Calculated properties

Task: estimate the LDA result for Ga4Mn (Im-3m) (-1% biaxial strain in the (110) plane) (remark: not the ground state).
Answer: volume per atom 16 Å³/atom

Q: What does PBEsol give for BaAuSn (Pnma)?
A: The lowest zone-centre optic mode frequency (negative when imaginary) is 46.51 1/cm.

Task: estimate the LDA result for Fe2CoAlC (P4/mmm).
Answer: density of states within about 0.2 eV of the Fermi energy 0.953 states/eV per atom, spin polarization ratio near the Fermi energy -10.53 % and largest atomic spin magnetic moment 0.242 μ_B

Q: What does optB86b-vdW give for Ta3Hf3GeSi2 (P-62m) (remark: doubtful: it includes the strain energy of another functional's geometry)?
A: The formation enthalpy is -0.4 eV/atom.

Q: What does PBEsol+DMFT give for Ni6InGaN (P4/nmm)?
A: The theoretical bandgap is 0.0 eV.

Q: What does OFR2 give for C12H10I2CdN2O4 (P-1)?
A: The direction-averaged hole mass mh (harmonic mean) is 0.803 m_e.

Q: What does PBEsol give for TiNbSe4 (Cmmm)?
A: The formation enthalpy is -0.8 eV/atom.

Task: estimate the SevenNet-0 (machine-learned potential) result for In2Sc6CN (P4/mmm).
Answer: formation enthalpy -0.9 eV/atom

Task: estimate the HSE06+D3 result for C6H3I2NSe3 (P-1).
Answer: theoretical bandgap 1.0 eV

Task: estimate the r2SCAN result for PdCsBr3 (P63/mmc) (on the lattice of CsNiBr3).
Answer: theoretical bandgap 0.0 eV

Q: What does LMBJ give for Ga2S3 (gallium(III) sulfide) (Cm) (+0.8% uniaxial strain along [001])?
A: The average electron effective mass is 0.49 m_e.

Task: estimate the r2SCAN result for Cr4GdC4 (I4/m).
Answer: theoretical bandgap 0.0 eV

Q: What does PET-OMat-S (machine-learned potential) give for Pd7Ge (Fm-3m) (+2.4% biaxial strain in the (001) plane)?
A: The total energy per atom referenced to zero strain is 3.608 meV atom⁻¹ and the direction-averaged in-plane stress σip (positive for tension) is 1.455 GPa.

Task: estimate the HSE06 result for NiPdNa2O4 (P2/m) (spins up-up-down).
Answer: largest atomic spin magnetic moment 1.692 μ_B

Task: estimate the r2SCAN result for C7H4NiO2S7 (C2/c) (at 4 GPa).
Answer: theoretical bandgap 0.5 eV

Q: What does r2SCAN give for PtIrPd6 (P4/mmm)?
A: The density of states within about 0.2 eV of the Fermi energy is 1.607 states/eV per atom.

Task: estimate the r2SCAN result for Sn2SeTe (P4/mmm) (remark: without LO-TO splitting).
Answer: highest Γ-point phonon frequency 71 1/cm

Q: What does HSE06 give for AgCo2S4 (Fd-3m)?
A: The density of states within about 0.4 eV of the Fermi energy is 0.315 states/eV per atom.

Task: estimate the PBEsol result for Hg3SSe2 (P3m1) (-1% uniaxial strain along [0001]).
Answer: theoretical bandgap 0.0 eV

Q: What does r2SCAN give for Cd2PbSeTe2 (I4/mmm) (on the lattice of PbGe2SeTe2)?
A: The density of states within about 0.2 eV of the Fermi energy is 0.240 states/eV per atom.

Q: What does HSEsol give for Ni4Zr2HfGe2Si2 (Immm)?
A: The volume per atom is 14 Å³/atom.

Q: What does MACE-MPA-0 (machine-learned potential) give for Hf2Ca3S7 (I4/mmm) (remark: without LO-TO splitting)?
A: The highest Γ-point phonon frequency is 402 1/cm.

Task: estimate the r2SCANh result for CaSbAsO6 (P-31m).
Answer: theoretical minimum vertical band gap 4.537 eV

When PbTe (rocksalt, Fm-3m) is measured, the smallest direct gap is 0.32 eV (300 K, direct).
Q: What does HSE06 give for PbTe (lead telluride) (P63/mmc)?
A: The theoretical minimum vertical band gap is 0.520 eV.